DFT results

O₃RuV in R3̄ by DFT-r2SCAN -> mean density of states in a window of roughly ±0.2 eV centred on EF 0.611 states/eV per atom, spin polarization near EF 99.87 %, largest local spin magnetic moment μ_spin 1.527 Bohr magnetons